## Li3CaMnN3 in R-3
r2SCAN results
rigidity modulus: 71 GPa
modulus of elasticity: 171 GPa

## (201) orthorhombic YIrSi surface in Pnma, #62
r2SCAN results
surface energy γ: 1.60 J m⁻²

## monoclinic W₃GaAl₃Ge₂ in C2, #5
r2SCAN results
volume per atom: 15.0 Å³ per atom

## (10-10) hexagonal Ta₃GeC₂ surface in P6₃/mmc, #194
r2SCAN results
E_vac − EF: 3.71 eV

## CrB-type NbB in Cmcm, (131) surface
r2SCAN+rVV10 results
surface energy γ: 3.66 J m⁻²

## monoclinic CdZn₂Se₃ in Cc, #9, Bi-for-Se substitution (Bi_Se)
the study of a defect (r2SCAN+rVV10, along one configuration coordinate) results
defect emission linewidth (FWHM) at T = 300 K: 0.30 eV
HR factor of the defect: 16.0

## tetragonal Sc₂Ir₅AlB₂ in P4/mbm, #127
r2SCAN results
ρ: 13.79 g cm⁻³
formation energy ΔEcp relative to the most competing phases: -76 meV/atom
crystal binding energy relative to isolated atoms: 6.95 eV/atom
D(EF): 0.09 per eV per atom

## (101) tetragonal Sc₄As₂O surface in I4/mmm, #139
r2SCAN results
remark: on (101), next to Sc
NH₃ dissociation barrier relative to the adsorbed molecule at the r2SCAN level: 0.33 eV
dissociative chemisorption energy of NH₃ with fragments on neighbouring sites at the r²SCAN level: -2.76 eV
r2SCAN transition-state energy for NH₃ dissociation: -0.761 eV

## trigonal AgAsTeO₆ in P-31c, #163
r2SCAN results
formation energy per atom: -0.99 eV/atom

## Ta11O2 in P1
r2SCAN results
volume per atom: 16.1 Å³ per atom

## orthorhombic Ca₅In₂Sb₆ in Pbam, #55
r2SCAN+rVV10 results
formation energy per atom: -0.94 eV/atom

## rhombohedral Ta₂VC₂ in R-3m, #166
r2SCAN results
ρ: 12.21 g cm⁻³
formation energy ΔEcp relative to the most competing phases: 66 meV/atom
crystal binding energy relative to isolated atoms: 7.79 eV/atom
D(EF): 0.32 per eV per atom

## (10-11) C14 FeBe₂ surface in P6₃/mmc, #194
r2SCAN results
surface energy γ: 3.05 J m⁻²

## trigonal Mg₂Al₂Te₂S₃ in P-3m1, #164
r2SCAN+U, scaled to measurement results
r²SCAN+U emission energy Eem of Mn²⁺: 1.83 eV

## (10-11) 6H-perovskite Ba₃NiRu₂O₉ surface
r2SCAN results
remark: may be polar
surface energy γ: 1.02 J m⁻²

## hcp Ni in P63/mmc, (20-21) surface
r2SCAN results
surface energy γ: 2.24 J m⁻²
experiment: Ni (Fm-3m): mean surface energy 1.81 J/m² (solid-vapor, at the melting point)